{"compound": "Sb2InGaS6", "space_group": "R3", "method": "DFT-LDA", "atomic volume [Å^3/atom]": 22.3}
{"compound": "Ba2LaRuO6", "space_group": "R-3", "system": "+2% uniaxial strain along [0001], other dimensions held", "method": "hybrid DFT (HSE06)", "remark": "not the ground state", "mean nearest-neighbour distance [Å]": 2.164, "shortest La nearest-neighbour distance [Å]": 2.366, "first-shell La bond distance (max.) [Å]": 2.366}
{"compound": "Zn2Ga2Sn2Sb5P", "space_group": "C2", "method": "DFT (PBEsol)", "remark": "without LO-TO splitting", "maximum zone-center phonon frequency (no LO-TO splitting) [cm⁻¹]": 297}
{"compound": "MnRuPdAl", "space_group": "F-43m", "method": "DFT (PBEsol)", "remark": "not the ground state", "D(E) averaged from about 0.2 eV below to about 0.2 eV above EF [states/eV per atom]": 0.562, "mean Fermi velocity ⟨vF⟩ [10⁵ m/s]": 1.737, "spin polarization near the Fermi level [%]": 84.77, "Hill shear modulus [GPa]": 97.33, "VRH-averaged elastic modulus E [GPa]": 251.3, "elastic constant C11 [GPa]": 291.2}
{"compound": "Cs5K3S2Se2", "space_group": "Cm", "system": "uniaxially strained by +2.4% along [100], zero transverse strain", "method": "DFT (r2SCAN)", "mean nearest-neighbour distance [Å]": 3.447, "shortest S nearest-neighbour distance [Å]": 3.333, "first-shell S bond distance (max.) [Å]": 3.624}
{"compound": "HfZr4", "space_group": "Immm", "system": "under biaxial strain of -1% in the (010) plane", "method": "r²SCAN+SOC", "D(E) averaged from about 0.2 eV below to about 0.2 eV above EF [states/eV per atom]": 0.808, "strain energy [meV per atom]": 2.853, "average in-plane stress (tensile positive) [GPa]": -2.146}
{"compound": "SrCO3", "space_group": "Imm2", "method": "DFT (PBEsol)", "electron effective mass m* [m₀]": 0.60}
{"compound": "NaBiTe2", "space_group": "R-3m", "method": "BLYP", "atomic volume [Å^3/atom]": 36.0}
{"compound": "PbSiO4", "space_group": "C222_1", "system": "lattice parameters set to SnSiO4 values", "method": "DFT (r2SCAN)", "calculated VBM–CBM gap [eV]": 1.94}
{"compound": "AgCu2AsTe4", "space_group": "I-42m", "method": "PET-OMAD-S (machine-learned potential)", "B0 [GPa]": 53}
{"compound": "Be3CdZn2S6", "space_group": "P3m1", "method": "PET-OMat-S (machine-learned potential)", "lowest optical phonon frequency at Γ (imaginary shown as negative) [cm⁻¹]": 37.84, "orientation-averaged phonon thermal conductivity at room temperature [W/m·K]": 8.255, "phonon thermal conductivity κph in the plane normal to c at room temperature [W/m·K]": 10.44, "c-axis phonon thermal conductivity κph at room temperature [W/m·K]": 3.877, "direction-averaged lattice contribution to the thermal conductivity at room temperature with every element isotopically pure [W/m·K]": 8.593}
{"compound": "LaYV2O8", "space_group": "I-4", "method": "SOGGA", "electron effective mass m* [m₀]": 1.98}
{"compound": "tantalum(V) oxide (Ta2O5)", "space_group": "Cmmm", "system": "strained +3.6% in shear between [100] and [010]", "method": "PET-OMat-S (machine-learned potential)", "strain energy [meV per atom]": 0.897, "σ_shear [GPa]": 0.541}
{"compound": "Al4P2AsSb", "space_group": "R3m", "method": "GFN1-xTB (tight binding)", "atomic volume [Å^3/atom]": 22.3}
{"compound": "BaSrPd2Zn2", "space_group": "P-3m1", "method": "PET-OMAD-S (machine-learned potential)", "remark": "without LO-TO splitting", "maximum zone-center phonon frequency (no LO-TO splitting) [cm⁻¹]": 186}
{"compound": "In2AlP3", "space_group": "P3m1", "method": "DFT (r2SCAN)", "calculated VBM–CBM gap [eV]": 1.69}
{"compound": "Mg3SnS4", "space_group": "P4/mmm", "method": "hybrid DFT (HSE06)", "Hill shear modulus [GPa]": 43.41, "VRH-averaged elastic modulus E [GPa]": 107.6, "elastic constant C11 [GPa]": 120.8, "elastic constant C12 [GPa]": 48.92, "elastic constant C13 [GPa]": 33.35, "elastic constant C33 [GPa]": 146.0}
{"compound": "FrAu2CuS2", "space_group": "C2/m", "method": "DFT (PBEsol)", "εs": 8.4}
{"compound": "CsNaCdSe2", "space_group": "I-4m2", "system": "lattice parameters set to CsNaCdS2 values", "method": "DFT (PBEsol)", "mean nearest-neighbour distance [Å]": 2.900, "avg. NN distance at the Se site (4 neighbors) [Å]": 2.714}
{"compound": "Ba2Cu2CoO2Se2", "space_group": "I4/mmm", "method": "DFT (r2SCAN)", "remark": "doubtful", "elastic constant C44 [GPa]": 19.54, "isotropic Poisson ratio (VRH)": 0.363, "longitudinal sound speed in the polycrystalline material [km s⁻¹]": 3.915, "aggregate shear-wave velocity VS [km s⁻¹]": 1.817, "θD from elastic constants [K]": 230.7}
{"compound": "Ba3Sr2CaF6", "space_group": "C2/m", "method": "DFT (r2SCAN)", "atomic volume [Å^3/atom]": 27.7}
{"compound": "SrAlLaIn", "space_group": "P4mm", "method": "SCAN+rVV10", "atomic volume [Å^3/atom]": 30.3}
{"compound": "ZnScAlSe3Te", "space_group": "P1", "method": "PET-OMAD-S (machine-learned potential)", "B0 [GPa]": 32}
{"compound": "Pb5Se4Te", "space_group": "I4/mmm", "method": "BEEF-vdW", "electron effective mass m* [m₀]": 0.15}
{"compound": "Cu3Au-type Ni3In", "system": "ε_[110] = +1%, uniaxial", "method": "DFT-LDA", "D(E) averaged from about 0.2 eV below to about 0.2 eV above EF [states/eV per atom]": 1.199, "mean Fermi velocity ⟨vF⟩ [10⁵ m/s]": 2.108, "spin polarization near the Fermi level [%]": -35.90, "largest atomic spin magnetic moment [Bohr magnetons]": 0.207}
{"compound": "Ca2ZnAl3", "space_group": "R-3m", "method": "DFT (r2SCAN)", "D(E) averaged from about 0.2 eV below to about 0.2 eV above EF [states/eV per atom]": 0.499, "direction-averaged Drude plasma frequency [eV]": 6.029, "basal-plane Drude plasma energy ħω_p [eV]": 6.225, "ħω_p,c [eV]": 5.616, "direction-averaged resistivity scaling figure of merit (ρ0λ) [10⁻¹⁶ Ω m²]": 10.95, "ρ0λ within the basal plane [10⁻¹⁶ Ω m²]": 10.26}
{"compound": "Cu3Au-type PtCu3", "system": "ε_[110] = +2%, uniaxial", "method": "WC", "calculated VBM–CBM gap [eV]": 0.00, "expt.": "unstrained PtCu3 (ordered L1_2, Pm-3m): band gap = 0 eV (metallic, no gap)"}
{"compound": "KHCl2", "space_group": "R-3m", "system": "on the lattice of TlHCl2", "method": "DD-r²SCANH+SOC", "calculated direct band gap [eV]": 9.164}
{"compound": "α-oxygen", "system": "external pressure of 1.5 GPa", "method": "DFT (r2SCAN)", "largest atomic spin magnetic moment [Bohr magnetons]": 0.830}
{"compound": "Au5BiF8", "space_group": "C2/m", "method": "DFT-LDA", "remark": "doubtful: it includes the strain energy of another functional's geometry", "formation energy [eV/atom]": -0.97}
{"compound": "Au5Li", "space_group": "P4/mmm", "method": "DFT (r2SCAN)", "atomic volume [Å^3/atom]": 16.7}
{"compound": "Ti2Ga", "space_group": "Immm", "method": "DFT (PBEsol)", "electron-phonon coupling parameter": 0.218, "electron mean free path λ (300 K) [nm]": 6.846}